Computed values

Task: estimate the DD-PBE0 on HSE06 geometries result for the Hᵢ-Oᵢ complex in α-alumina (charge 0, spin 1/2, about C1 symmetry, nucleus: O with 4 Al at 1.83 to 2.04 Å, 3.81 Å from the atom with the most spin) (remark: this charge is never the stable one).
Answer: ¹⁷O Fermi contact term -12.2 MHz, uniaxial hyperfine constant b of the oxygen-17 nucleus (A∥ = a + 2b) -3.88 MHz, eQV_zz/h at the ¹⁷O nucleus 2.61 MHz and integrated spin magnetization in the atom's Voronoi volume 0.020 electrons

Task: estimate the PBEsol on HSE06 geometries result for the Al_Hf-N_O complex in m-hafnium oxide (charge +3, spin 1/2, on the O site with 3 Hf at a mean 2.08 Å, about C1 symmetry, nucleus: O with 1 N at 1.35 Å and 2 Hf at 2.16 to 2.29 Å, 1.35 Å from the atom with the most spin).
Answer: ¹⁷O Fermi contact term -6.31 MHz, uniaxial hyperfine constant b of the oxygen-17 nucleus (A∥ = a + 2b) -20.5 MHz, eQV_zz/h at the ¹⁷O nucleus -11.8 MHz and integrated spin magnetization in the atom's Voronoi volume 0.120 electrons

Task: estimate the hybrid DFT (HSE06) result for the N_O-Cuᵢ complex in α-quartz silica (charge +2, spin 1, about C1 symmetry, nucleus: O with 2 Si at 1.68 Å and 1 Cu at 1.91 Å, 3.75 Å from the atom with the most spin).
Answer: ¹⁷O Fermi contact term -9.69 MHz, uniaxial hyperfine constant b of the oxygen-17 nucleus (A∥ = a + 2b) -3.92 MHz, eQV_zz/h at the ¹⁷O nucleus 5.11 MHz, asymmetry parameter of the electric-field-gradient (EFG) tensor 0.62, integrated spin magnetization in the atom's Voronoi volume 0.037 electrons and spin-up minus spin-down s occupation in the atom's PAW sphere 0.002 electrons

Q: What does r2SCAN on HSE06 geometries give for C on O's site next to interstitial H in monoclinic ZrO2 (P21/c) (charge 0, spin 1/2, on the O site with 3 Zr at a mean 2.09 Å, about C1 symmetry, nucleus: O with 4 Zr at 2.17 to 2.31 Å, 2.91 Å from the atom with the most spin) (remark: this charge is never the stable one; in a test radical the isotropic part was over 25% off the all-electron value)?
A: The ¹⁷O Fermi contact term is -11.0 MHz and the uniaxial hyperfine constant b of the oxygen-17 nucleus (A∥ = a + 2b) is -3.47 MHz.

Task: estimate the PBEsol on HSE06 geometries result for Al on Ga's site next to a vacancy of Ga in InGaZnO4 (P2/m) (Ga and Zn ordered in rows, charge -2, spin 1/2, about Cs symmetry, nucleus: O with 1 Al at 1.81 Å and 2 Zn at 1.90 Å, 2.57 Å from the atom with the most spin).
Answer: ¹⁷O Fermi contact term -20.9 MHz, uniaxial hyperfine constant b of the oxygen-17 nucleus (A∥ = a + 2b) -33.6 MHz, eQV_zz/h at the ¹⁷O nucleus 2.99 MHz and integrated spin magnetization in the atom's Voronoi volume 0.219 electrons

Q: What does r2SCAN on HSE06 geometries give for Oᵢ in MgO (magnesium oxide) (Fm3̄m, No. 225) (charge +1, spin 1/2, about C2h symmetry, nucleus: O with 6 Mg at 2.09 to 2.17 Å, 2.43 Å from the atom with the most spin, mean of 2 alike) (remark: in a test radical the isotropic part was over 25% off the all-electron value)?
A: The ¹⁷O Fermi contact term is -9.34 MHz and the uniaxial hyperfine constant b of the oxygen-17 nucleus (A∥ = a + 2b) is -9.47 MHz.

Task: estimate the DD-PBE0 on HSE06 geometries result for Oᵢ in ordered Hf₀.₅Zr₀.₅O₂ (Pc, No. 7) (polar orthorhombic phase, Hf and Zr in alternate (001) planes, charge +1, spin 1/2, about C1 symmetry, nucleus: O with 2 Hf at 2.06 to 2.16 Å and 1 Zr at 2.14 Å, 2.54 Å from the atom with the most spin) (remark: this charge is never the stable one).
Answer: ¹⁷O Fermi contact term -8.40 MHz, uniaxial hyperfine constant b of the oxygen-17 nucleus (A∥ = a + 2b) -6.30 MHz, eQV_zz/h at the ¹⁷O nucleus 2.28 MHz and integrated spin magnetization in the atom's Voronoi volume 0.036 electrons

Q: What does hybrid DFT (HSE06) give for F on O's site next to a vacancy of Ga in β-Ga2O3 (C2/m) (charge +1, spin 3/2, on the Ga site with 4 O at a mean 1.84 Å and the O site with 3 Ga at a mean 1.91 Å, about Cs symmetry, nucleus: O with 2 Ga at 1.87 to 1.99 Å, with the most spin, mean of 2 alike) (remark: the ground state is unsure)?
A: The ¹⁷O Fermi contact term is -18.2 MHz, the uniaxial hyperfine constant b of the oxygen-17 nucleus (A∥ = a + 2b) is -43.7 MHz, the eQV_zz/h at the ¹⁷O nucleus is -13.3 MHz, the asymmetry parameter of the electric-field-gradient (EFG) tensor is 0.55, the integrated spin magnetization in the atom's Voronoi volume is 0.890 electrons and the spin-up minus spin-down s occupation in the atom's PAW sphere is 0.013 electrons.